TaRhSn [F-43m]; r2SCAN (remark: signs depend on the cell's orientation); r41 Pockels coefficient -1.91 pm/V
rhombohedral CdZn4Se5 [R3m, #160]; r2SCAN; cadmium phonon band centre 106 cm⁻¹; zinc phonon band centre 142 cm⁻¹; selenium phonon band centre 158 cm⁻¹
monoclinic GeSi2As3 [C2/m, #12]; HSE06+SOC; undoped electrical conductivity over relaxation time at 600 K 6.1e-05 ×10¹⁸ per Ω m s; undoped electrical conductivity over relaxation time at 900 K 0.0056 ×10¹⁸ per Ω m s
orthorhombic CaTi2O4 [Cmcm, #63]; r²SCAN+U; RMS atomic displacement (Ca, a axis, 298 K) 0.061 Å; rms vibrational amplitude of Ca in the b direction at 298 K 0.073 Å; root mean square atomic displacement (Ca, ∥ c, 298 K) 0.079 Å; RMS atomic displacement (Ti, a axis, 298 K) 0.062 Å; rms vibrational amplitude of Ti in the b direction at 298 K 0.059 Å; root mean square atomic displacement (Ti, ∥ c, 298 K) 0.061 Å
tetragonal CoCrWO6 [P42nm, #102], at 600 kelvin; r²SCAN+U; lattice thermal conductivity 10 W m⁻¹ K⁻¹; lattice thermal conductivity without isotope scattering 10 W m⁻¹ K⁻¹; phonon thermal conductivity for a grain size of 100 nm 6.6 W m⁻¹ K⁻¹; lattice thermal diffusivity αL 2.8 mm²/s; CV 3.74 MJ/(m³ K); heat-capacity-weighted anharmonic phonon linewidth as a percentage of frequency 2.1
monoclinic Ag2HgGeTeS3 [Cm, #8]; r2SCAN; fixed-lattice el-ph contribution to dE_g/dT at 300 K -0.07 meV/K; band gap ZPR at fixed lattice parameters -52 meV; fixed-lattice el-ph ΔEg(300 K) including ZPR -53 meV
trigonal BaSrZn2O2Te2 [P3m1, #156], holes; r²SCAN+SOC; maximum PF/τ at 300 K 5.2 ×10¹⁰ W/(m K² s); maximum PF/τ at 600 K 12 ×10¹⁰ W/(m K² s); maximum PF/τ at 900 K 18 ×10¹⁰ W/(m K² s)
Sc4OsCl4 [C2/c], at 300 K; r2SCAN; median group speed of heat-carrying modes in the direction of best heat conduction 2.3 km/s; median τ of heat-carrying phonons along the κ_max direction 6.4 ps
tetragonal sodium octafluoroprotactinate(V) (Na3PaF8) [I4/mmm, #139], electron transport; HSE06+SOC (remark: The electrons are so heavy that they may hop rather than move in bands, which the calculation assumes); thermopower S with 1e+18 carriers/cm³ at 300 K -838 uV/K; thermopower S with 1e+19 carriers/cm³ at 300 K -640 uV/K; thermopower S with 1e+20 carriers/cm³ at 300 K -441 uV/K; thermopower S with 1e+21 carriers/cm³ at 300 K -240 uV/K
Ag2CuPS4 [I-4]; r2SCAN; cv at 298 K 0.407 J g⁻¹ K⁻¹
hexagonal V4Al23 [P63/mmc, #194], at 300 kelvin; r2SCAN; cubic-to-harmonic force ratio in percent at classical thermal displacements 15; percent of heat-carrying phonon scattering due to four-phonon processes 5; percentage contribution of tunneling to thermal conductivity 16
delta′-strontium metasilicate [P21/c, #14], at 300 kelvin; r2SCAN; lattice thermal conductivity 2.2 W m⁻¹ K⁻¹; lattice thermal conductivity without isotope scattering 2.2 W m⁻¹ K⁻¹; phonon thermal conductivity for a grain size of 100 nm 1.8 W m⁻¹ K⁻¹; lattice thermal diffusivity αL 1.0 mm²/s; CV 2.13 MJ/(m³ K); heat-capacity-weighted anharmonic phonon linewidth as a percentage of frequency 2.3
tetragonal Mg2SeS [I-42d, #122], electron transport; HSE06+SOC; maximum power factor divided by relaxation time at 600 K with a Seebeck coefficient magnitude of at least 100 μV/K 5.5 ×10¹⁰ W/(m K² s); maximum power factor divided by relaxation time at 900 K with a Seebeck coefficient magnitude of at least 100 μV/K 19 ×10¹⁰ W/(m K² s)
C4H7ClN2Na2O4S [Imma]; r²SCAN+rVV10; maximum phonon frequency 3589 cm⁻¹; highest zone-center longitudinal optical phonon frequency 3589 cm⁻¹; average phonon frequency 924 cm⁻¹; equivalent Debye temperature for the first phonon frequency moment 1772 K; width of the largest phonon bandgap 1501 cm⁻¹; zero-point energy 171.8 meV atom⁻¹
trigonal Zr6N [P-31m, #162]; r2SCAN; energy of the highest-frequency phonon mode 60 meV
Na3As-type sodium antimonide, electron transport; r²SCAN+SOC; maximum PF/τ at 300 K 1.4 ×10¹⁰ W/(m K² s); maximum PF/τ at 600 K 3.7 ×10¹⁰ W/(m K² s); maximum PF/τ at 900 K 11 ×10¹⁰ W/(m K² s)